Calculated properties

a (112̄0)-oriented PtPdNi₂ surface (space group R3̄m) (6.7 Å thick layer) was studied in PBEsol, where its surface energy γ equals 2.23 J/m². a (110)-oriented TaMo₃ surface (space group Fm3̄m) (6.7 Å thick layer) was studied in r2SCAN, where its surface energy γ equals 3.14 J/m². a (010)-oriented Bi₃AsSe₃ surface (space group P2₁/m) (6.3 Å thick layer) was studied in PBEsol, where its surface energy γ equals 0.57 J/m². The (100) surface of VMn2Al5 (space group I4/mmm) (9.5 Å film) was studied in r2SCAN (remark: doubtful: it includes the strain energy of another functional's geometry), where its surface energy γ equals 1.73 J/m². a (010)-oriented Cs₂K₂OsO₄ surface (space group C2/m) (9.6 Å thick layer) was studied in MACE-MPA-0 (machine-learned potential), where its surface energy γ equals 0.36 J/m². Within PET-OMAD-S+D3(BJ) (machine-learned potential), a (112̄0)-oriented Al₄PAsSb₂ surface (space group P3m1) (8.3 Å thick layer) is found to have a surface energy γ of 0.82 J/m². a (112̄0)-oriented TlCdSbCl₆ surface (space group P312) (13.7 Å thick layer) was studied in PBEsol, where its surface energy γ equals 0.14 J/m². Within LDA, a (010)-oriented RuPtO₄ surface (space group P2₁/c) (9.0 Å thick layer) (remark: doubtful: it includes the strain energy of another functional's geometry) is found to have a surface energy γ of 2.06 J/m². Within HSE06, a (010)-oriented Nb₅TiC₆ surface (space group C2/m) (14.1 Å thick layer) (remark: doubtful: it includes the strain energy of another functional's geometry) is found to have a surface energy γ of 3.44 J/m². a (100)-oriented Mo₃Al₈ surface (space group C2/m) (13.5 Å thick layer) was studied in HSE06 (remark: doubtful: it includes the strain energy of another functional's geometry), where its surface energy γ equals 2.57 J/m². a (100)-oriented YMn₂Si₂ surface (space group I4/mmm) (5.8 Å thick layer) was studied in HSE12 (remark: doubtful: it includes the strain energy of another functional's geometry), where its surface energy γ equals 1.66 J/m². Within MS-PBEl, a (110)-oriented LaRhP surface (space group I4₁md) (7.2 Å thick layer) (remark: doubtful: it includes the strain energy of another functional's geometry) is found to have a surface energy γ of 1.06 J/m². Within MS2, a (112̄0)-oriented cesium bromide surface (space group P6₃/mmc) (12.4 Å thick layer) (remark: doubtful: it includes the strain energy of another functional's geometry) is found to have a surface energy γ of 0.17 J/m². Within vdW-DF2, a (112̄0)-oriented Ga₃B₂P₃Sb₂ surface (space group R3m) (5.6 Å thick layer) (remark: doubtful: it includes the strain energy of another functional's geometry) is found to have a surface energy γ of 0.37 J/m². Within HISS, the (11-20) surface of Mg4PtSi2 (space group R-3m) (8.8 Å film) (remark: doubtful: it includes the strain energy of another functional's geometry) is found to have a surface energy γ of 0.94 J/m². Within PET-OMat-S (machine-learned potential), a (112̄0)-oriented Co₄PdNi surface (space group P3m1) (7.6 Å thick layer) is found to have a surface energy γ of 2.14 J/m².